Calculated properties

Gd2BiO2 in I4/mmm, +0.5% uniaxial strain along [001] by BEEF-vdW => density of electronic states g(E) within roughly 0.2 eV on either side of the Fermi level 0.162 states/eV per atom, spin polarization near the Fermi level -18.98 %, largest local spin magnetic moment μ_spin 6.742 μ_B, E_strained − E_unstrained 0.055 meV/atom, stress along the uniaxial loading direction (positive for tension) 0.393 GPa
La2YInN in P4/mmm by GGA-PBEsol => crystallographic density Dx 6.684 g cm⁻³, average nearest-neighbour interatomic distance 2.671 Å, a-axis length 5.061 Å, c-axis lattice parameter 4.806 Å, average distance from La to its 2 nearest neighbors 2.531 Å, average distance from Y to its 2 nearest neighbors 2.403 Å
Mg3PtAl3Ge2 in P-62m by HSE => formation enthalpy -0.52 eV atom⁻¹
ZrVZn in P4/nmm, under 2.5 GPa by r²SCAN => density of electronic states g(E) within roughly 0.2 eV on either side of the Fermi level 0.936 states/eV per atom
MgYCu2 in P63/mmc by PET-OMat-S (machine-learned potential) (remark: without LO-TO splitting) => top zone-centre optical mode 265 cm^-1
Mg6La4AgAu in Fmm2 by HSE => volume per atom 27.2 Å³/atom
BaMg8As6 in R-3 by GGA-PBEsol => average electron effective mass 0.09 mₑ
rhombohedral aluminum carbide, uniaxial [11-20] strain of +3% by HSE => calculated bandgap 1.73 eV; vs observed: unstrained Al4C3 (R-3m): band gap = 3.0 eV (approximate value)
ZrSnO4 in P21/c by LAK => calculated direct band gap 3.570 eV
KClF2 in C2/m by r²SCAN => Debye characteristic temperature from elastic data 186.1 K
LiCa2AsO in P4/mmm by PBEsol+D3 => bulk modulus 70 GPa
CaZnSi in I41md by GGA-PBEsol (remark: without LO-TO splitting) => top zone-centre optical mode 334 cm^-1
rutile molybdenum dioxide in P42/mnm, +2.4% [110]/[001] shear strain by optB88-vdW => density of electronic states g(E) within roughly 0.2 eV on either side of the Fermi level 0.435 states/eV per atom, spin polarization near the Fermi level 36.74 %, largest local spin magnetic moment μ_spin 1.798 μ_B
InGa2As3 in Pmm2 by r²SCAN => formation enthalpy -0.41 eV atom⁻¹
MgCd2WO6 in R3 by r²SCAN => formation enthalpy -2.07 eV atom⁻¹
Pd2Al3Sn in Pn-3m by vdW-DF-cx (remark: doubtful: it includes the strain energy of another functional's geometry) => ΔH_mix relative to PdAl2 (Fm-3m) and PdSn2 (Fm-3m) 20.70 meV/atom
ordered AgGaSe0.5Te1.5 in C2 by GGA-PBEsol (remark: doubtful: the gap is so narrow that the bands may be inverted) => hole eff. mass (directional harmonic avg.) 0.078 mₑ
Cs2AgRhCl6 in P-3m1, +1% equibiaxial strain in (10-10) by r²SCAN => static εr 6.4
ordered ScTe0.5Se0.5 in R-3m by GGA-PBEsol => formation enthalpy -1.45 eV atom⁻¹
LiCuGa2Se3S in P1 by GGA-PBEsol => volume per atom 21.2 Å³/atom
Mg5ZnS2Se2Te2 in P1 by GGA-PBEsol => formation enthalpy -1.03 eV atom⁻¹
Ti4Fe in I4/m by EAM (force field) => lowest zone-centre optic mode frequency (negative when imaginary) 140.1 cm^-1
AlB2 in P6/mmm by GGA-PBEsol => resistivity ρ at 300 K 3.6 uOhm cm
ordered W0.5Mo0.5Pt in Pmm2 by LDA => density of electronic states g(E) within roughly 0.2 eV on either side of the Fermi level 0.735 states/eV per atom, ⟨vF⟩ 3.642 10⁵ m/s